Si: the Si(001) surface with 1 C, 1 Ge and 1 H added, structure ce3a70 by PBEsol → energy change from the start -0.42 eV